formula & symmetry & system & method & density of electronic states g(E) within roughly 0.4 eV on either side of the Fermi level [states/eV per atom] \\
\hline
Ba2Pt5Ga4 & Fmmm & neutral Pt vacancy (site 2 of 3), 33-atom cell & r²SCAN+SOC & 0.396 \\